First-principles data

## lanthanum zirconate (La2Zr2O7) in C2/m, monoclinic
DFT-r2SCAN results
remark: doubtful
hole conductivity effective mass (directional harmonic mean): 1.679 mₑ

## Cd4Hg2S5Se in P3m1
DFT-r2SCAN results
hole conductivity effective mass (directional harmonic mean): 0.192 mₑ

## cadmium diphosphide (CdP2) in Pna21, orthorhombic, -1% biaxial strain in the (100) plane
DFT-PBEsol results
hole conductivity effective mass (directional harmonic mean): 0.513 mₑ
energy difference ΔE with respect to the unstrained lattice: 1.368 meV per atom
⟨σ_∥⟩ (tension positive): -0.949 GPa

## CsYbO2 in R-3m, rhombohedral
DFT-r2SCAN results
remark: 4f levels left out
hole conductivity effective mass (directional harmonic mean): 1.146 mₑ

## Sn2PtS3Se3 in P3m1, trigonal
r2SCAN+D3(BJ) results
hole conductivity effective mass (directional harmonic mean): 1.188 mₑ

## rhombohedral perovskite BiAlO3, +1% biaxial strain in the (10-10) plane
DFT-PBEsol results
remark: doubtful
hole conductivity effective mass (directional harmonic mean): 1.735 mₑ

## C13H10N4Se5 in C2, monoclinic
r2SCAN+D3(BJ) results
remark: doubtful
hole conductivity effective mass (directional harmonic mean): 1.199 mₑ

## La6MoO12 in R-3, rhombohedral
DFT-PBEsol results
remark: doubtful
hole conductivity effective mass (directional harmonic mean): 2.776 mₑ

## Sc2Al3P3S3 in Pmm2, orthorhombic
AM05 results
remark: doubtful
hole conductivity effective mass (directional harmonic mean): 1.431 mₑ

## Sr3PbHf2O9 in P-3m1, trigonal
MS-PBEl results
hole conductivity effective mass (directional harmonic mean): 1.270 mₑ

## Ba2SrSn2O7 in I4/mmm, tetragonal, at 5 GPa
MS2 results
remark: doubtful
hole conductivity effective mass (directional harmonic mean): 3.015 mₑ

## Rb3AlF6 in I4/mmm, tetragonal
vdW-DF-cx results
remark: doubtful
hole conductivity effective mass (directional harmonic mean): 6.512 mₑ

## Cs6TaNbPo8 in P-43m
DFT-r2SCAN results
hole conductivity effective mass (directional harmonic mean): 0.960 mₑ
median of the optical transition energies: 4.266 eV

## TiPd2O6 in P-31m, trigonal
MS2 results
remark: doubtful
hole conductivity effective mass (directional harmonic mean): 1.206 mₑ

## SnPt2Se6 in C2/m, monoclinic, -1% uniaxial strain along [010]
rev-vdW-DF2 results
hole conductivity effective mass (directional harmonic mean): 0.362 mₑ
energy difference ΔE with respect to the unstrained lattice: 0.842 meV per atom
uniaxial stress (tension positive): -1.131 GPa

## Zr3Pt2NiSi3 in Imm2, on the lattice of Ti3Pt2NiSi3
TASK results
hole conductivity effective mass (directional harmonic mean): 1.001 mₑ